Computed values

amorphous Al2SiO5 network, one Kr atom, static, min.-energy site, 1 cell, d(center–nearest atom) = 2.42 Å in pristine glass, min. contact d(Kr···O) = 2.79 Å by r²SCAN+rVV10 (remark: a learned potential made the glass; bonds of the glass change) => guest harm. vib. freq. (highest, glass fixed) 120 1/cm, 2nd largest harmonic wavenumber of the guest species with the host immobilized 120 1/cm, 3rd largest harmonic wavenumber of the guest species with the host immobilized 90 1/cm
amorphous ZnSnO3 network, one Ne atom, at the TS, bottleneck of one cell, d(center–nearest atom) = 1.04 Å in the unperturbed host, guest–host d_min = 2.11 Å for Ne···Zn by r²SCAN+rVV10 (remark: a learned potential made the glass; bonds of the glass change; the gas only turns or shifts at the saddle) => guest harm. vib. freq. (highest, glass fixed) 290 1/cm, 2nd largest harmonic wavenumber of the guest species with the host immobilized 260 1/cm
amorphous GeS2 network, one CH4 molecule, at the TS, bottleneck of one cell, d(center–nearest atom) = 2.02 Å in the unperturbed host, guest–host d_min = 2.69 Å for H···S by r²SCAN+rVV10 (remark: a learned potential made the glass; the top is approximate, as no saddle converged) => 13th highest harmonic normal-mode frequency of the gas species with the glass network fixed 140 1/cm, 14th highest harmonic normal-mode frequency of the gas species with the glass network fixed 90 1/cm
amorphous SnO2 network, one H2 molecule, static, min.-energy site, 1 cell, d(center–nearest atom) = 2.42 Å in pristine glass, min. contact d(H···O) = 2.08 Å by r²SCAN+rVV10 (remark: a learned potential made the glass; for the intact gas, which may also react with the glass) => guest harm. vib. freq. (highest, glass fixed) 4220 1/cm, 2nd largest harmonic wavenumber of the guest species with the host immobilized 640 1/cm, 3rd largest harmonic wavenumber of the guest species with the host immobilized 570 1/cm, 4th highest harmonic normal-mode frequency of the gas species with the glass network fixed 390 1/cm, 5th highest harmonic normal-mode frequency of the gas species with the glass network fixed 320 1/cm, 6th highest harmonic normal-mode frequency of the gas species with the glass network fixed 230 1/cm
a-SiO2 (normal density, bond-switching model), one Xe atom, static, min.-energy site, 1 cell, d(center–nearest atom) = 3.2 Å in pristine glass, min. contact d(Xe···O) = 3.27 Å by r²SCAN+rVV10 (remark: the glass is a bond-switching model) => guest harm. vib. freq. (highest, glass fixed) 70 1/cm, 2nd largest harmonic wavenumber of the guest species with the host immobilized 40 1/cm, 3rd largest harmonic wavenumber of the guest species with the host immobilized 20 1/cm
amorphous CaMgSi2O6, one H2O molecule, at one cell's lowest site, centred 0.99 Å from the nearest atom of the undisturbed glass, closest contact H to O 1.41 Å, at rest by r²SCAN+rVV10 (remark: a learned potential made the glass; bonds of the glass change; for the intact gas, which may also react with the glass) => 7th highest harmonic normal-mode frequency of the gas species with the glass network fixed 410 1/cm, 8th highest harmonic normal-mode frequency of the gas species with the glass network fixed 300 1/cm, 9th highest harmonic normal-mode frequency of the gas species with the glass network fixed 250 1/cm
borosilicate glass with an atomic ratio B:Si = 4:15 (modeled as Si30B8O72), one NH3 molecule, at one cell's bottleneck, in a ring of 7 Si, 1 B and 8 O atoms, centred 2.19 Å from the nearest atom of the undisturbed glass, closest contact H to O 2.04 Å, at the transition state by r²SCAN+rVV10 (remark: the glass is a bond-switching model; a lower path may be missing) => 7th highest harmonic normal-mode frequency of the gas species with the glass network fixed 570 1/cm, 8th highest harmonic normal-mode frequency of the gas species with the glass network fixed 530 1/cm, 9th highest harmonic normal-mode frequency of the gas species with the glass network fixed 430 1/cm, 10th highest harmonic normal-mode frequency of the gas species with the glass network fixed 300 1/cm, 11th highest harmonic normal-mode frequency of the gas species with the glass network fixed 230 1/cm
amorphous MgAl2O4 network, one N2 molecule, static, min.-energy site, 1 cell, d(center–nearest atom) = 2.42 Å in pristine glass, min. contact d(N···Al) = 1.97 Å by r²SCAN+rVV10 (remark: a learned potential made the glass; the gas is partly an ion, which semilocal DFT favours) => guest harm. vib. freq. (highest, glass fixed) 2460 1/cm, 2nd largest harmonic wavenumber of the guest species with the host immobilized 400 1/cm, 3rd largest harmonic wavenumber of the guest species with the host immobilized 380 1/cm, 4th highest harmonic normal-mode frequency of the gas species with the glass network fixed 340 1/cm, 5th highest harmonic normal-mode frequency of the gas species with the glass network fixed 290 1/cm, 6th highest harmonic normal-mode frequency of the gas species with the glass network fixed 220 1/cm
amorphous La2Si2O7 network, one triplet O2 molecule, at rest in the deepest energy well of a single cell, centered 2.81 Å from the closest atom of the undisturbed matrix, with a closest O–O contact of 2.65 Å by r²SCAN+rVV10 (remark: a learned potential made the glass; the search can miss sites where the gas takes an electron or reacts) => guest harm. vib. freq. (highest, glass fixed) 1570 1/cm, 2nd largest harmonic wavenumber of the guest species with the host immobilized 160 1/cm, 3rd largest harmonic wavenumber of the guest species with the host immobilized 130 1/cm, 4th highest harmonic normal-mode frequency of the gas species with the glass network fixed 110 1/cm, 5th highest harmonic normal-mode frequency of the gas species with the glass network fixed 110 1/cm, 6th highest harmonic normal-mode frequency of the gas species with the glass network fixed 50 1/cm
amorphous In2O3 network, one H2 molecule, at one cell's bottleneck, in a ring of 3 In and 3 O atoms, centred 1.81 Å from the nearest atom of the undisturbed glass, closest contact H to O 1.71 Å, at the transition state by r²SCAN+rVV10 (remark: a learned potential made the glass; for the intact gas, which may also react with the glass; the barrier is only a lower bound for its path) => guest harm. vib. freq. (highest, glass fixed) 3530 1/cm, 2nd largest harmonic wavenumber of the guest species with the host immobilized 1290 1/cm, 3rd largest harmonic wavenumber of the guest species with the host immobilized 1130 1/cm, 4th highest harmonic normal-mode frequency of the gas species with the glass network fixed 930 1/cm, 5th highest harmonic normal-mode frequency of the gas species with the glass network fixed 870 1/cm
amorphous Y2O3, one He atom, at one cell's bottleneck, in a ring of 3 Y and 3 O atoms, centred 1.68 Å from the nearest atom of the undisturbed glass, closest contact He to O 2.08 Å, at the transition state by r²SCAN+rVV10 (remark: a learned potential made the glass; bonds of the glass change) => guest harm. vib. freq. (highest, glass fixed) 790 1/cm, 2nd largest harmonic wavenumber of the guest species with the host immobilized 650 1/cm
amorphous Hf2Si2O5N2 network, one Ar atom, static, min.-energy site, 1 cell, d(center–nearest atom) = 2.4 Å in pristine glass, min. contact d(Ar···O) = 2.75 Å by r²SCAN+rVV10 (remark: a learned potential made the glass; the energy may include a settling of the glass) => guest harm. vib. freq. (highest, glass fixed) 210 1/cm, 2nd largest harmonic wavenumber of the guest species with the host immobilized 100 1/cm, 3rd largest harmonic wavenumber of the guest species with the host immobilized 70 1/cm